Computed values

Cu2BaF6 [C2/m] by r2SCAN+U → number of electrons in occupied 5p states per Ba atom 6.0, mean energy of the filled barium 5p states measured from the valence band edge -9.81 eV, number of electrons in occupied 3d states per Cu atom 9.1, mean energy of the filled copper 3d states measured from the valence band edge -2.76 eV, number of electrons in occupied 2p states per F atom 5.8, mean energy of the filled fluorine 2p states measured from the valence band edge -2.85 eV
K2AsP2 [Fmmm] by r2SCAN+rVV10 → hole eff. mass (b direction) 0.46 m₀, effective mass of holes in the a direction 0.62 m₀, mh* along c 2.2 m₀
Cd4Se3S [Pmn21] by r2SCAN+rVV10 → pressure coefficient of the band gap dE_g/dP 41.7 meV/GPa, computed hydrostatic deformation potential of the gap (dE_g/dlnV) -2.34 eV, computed aV (lowest direct gap) -2.34 eV, hydrostatic bulk modulus 56.1 GPa
Ga2In5Hf4 [P2/m] by DFT (r2SCAN) → volume-specific absorption cross-section σ_abs/V of a small sphere in H₂O (400–700 nm) 11 μm²/μm³, volume-specific absorption cross-section σ_abs/V of a small sphere in H₂O (700–1350 nm) 3.6 μm²/μm³
Ir2Si3 [P63/mmc] by DFT (r2SCAN) → DOS at the Fermi level (SOC included) 0.30 per eV per atom, E_coh (SOC) 5.91 eV/atom
Zn4Cu2La [I4/mmm] by DFT (r2SCAN) → worst-axis resistivity scaling figure of merit ρ0 × λ 16.5 ×10⁻¹⁶ Ω m²
Sn4AlZn3Sr2 [P-4m2] by DFT (r2SCAN) → worst-axis resistivity scaling figure of merit ρ0 × λ 416 ×10⁻¹⁶ Ω m²
CaTi2Bi2O [P4/mmm] by DFT (r2SCAN) → DOS at the Fermi level (SOC included) 0.23 per eV per atom
VBe2TlF8 [R-3] by r2SCAN+U → net magnetic moment μ 0.17 Bohr magnetons per atom
PdPbLi2Cl8 [P-1] by r2SCAN+rVV10 → hole effective mass along a direction 4° from [1−10] 1.8 m₀, hole effective mass along a direction 13° from [11−1] 4.7 m₀, hole effective mass along a direction 12° from [101] 6.3 m₀
C20H14Br2 [P21/c] by r2SCAN+rVV10 → minimum C–H interatomic distance 1.08 Å, NN C–C separation 1.37 Å, minimum C–Br interatomic distance 1.90 Å
YAs2O4Cl [P4212] by DFT (r2SCAN) → energy offset between the first and second valence bands 0.00 eV
PuIBrF [R3m] by r2SCAN+rVV10 → main component Vzz of the EFG tensor at I 6.90 ×10²¹ V/m², ηQ(I) 0.78, unsigned quadrupole coupling constant (QCC) of I 115 MHz, I NQR frequency ν_NQR (highest line) 31.5 MHz, main component Vzz of the EFG tensor at Br 3.65 ×10²¹ V/m², ηQ(Br) 0.08
FrNbBr6 [C2/c] by r2SCAN+rVV10 → main component Vzz of the EFG tensor at Fr -1.12 ×10²¹ V/m², ηQ(Fr) 0.53, main component Vzz of the EFG tensor at Nb -0.55 ×10²¹ V/m², ηQ(Nb) 0.70, unsigned quadrupole coupling constant (QCC) of Nb 4.25 MHz, Nb NQR frequency ν_NQR (highest line) 0.679 MHz
Np2CuLi3S6 [C2/m] by DFT (r2SCAN) → electron effective mass mn* (density of states) 11 m₀, effective density of states at the conduction band edge at 300 K 9.2e+20 per cm³, E(next same-spin CB) − E(lowest CB) 0.00 eV, hole eff. mass 4.1 m₀, DOS effective mass m*_DOS (holes) 3.5 m₀, effective DOS Nv (T = 300 K) 1.7e+20 per cm³
Sr3CaZn4 [P4/mmm] by DFT (r2SCAN) → ωp 4.75 eV, Fermi velocity vF (rms) 5.93 ×10⁵ m/s, ρλ 14.7 ×10⁻¹⁶ Ω m², minimum unscreened plasma frequency 4.36 eV, plasma frequency along the direction where it is highest 4.93 eV, best-axis ρλ 13.4 ×10⁻¹⁶ Ω m²